Compound  Space group  measured  Functional  Shear modulus [GPa]  Young's modulus (Y) [GPa]
CaCoPt4AuSn  P4/mmm  -  DFT (r2SCAN)  42  115
PbCd2HfO6  R3  -  DFT (r2SCAN)  46  125
chalcopyrite copper aluminum ditelluride  -  -  DFT (r2SCAN)  27  70
gadolinium gallium garnet  Ia-3d  shear modulus 88.41 GPa (garnet, single crystal, 293 K, Hill average of single-crystal constants, adiabatic, ultrasonic pulse), Young's modulus 225 GPa (garnet, single crystal, average from measured elastic constants, Brillouin scattering)  DFT (r2SCAN)  86  223
ZrSeS  F-43m  -  r²SCAN+rVV10  28  70
LaTa2O6  C2/m  -  r²SCAN+rVV10  65  169
Tl4In2Cr3HfTi2Se16  C2  -  DFT (r2SCAN)  14  36
BaSrTi2O6  R3m  -  DFT (r2SCAN)  63  162
GaB3As4  I-42m  -  r²SCAN+rVV10  100  235
Sc7As3S6  P-31m  -  DFT (r2SCAN)  47  115
Mg3Zn5Pt4O16  Cmm2  -  DFT (r2SCAN)  64  169
ZnAl2P2S  P3m1  -  DFT (r2SCAN)  46  116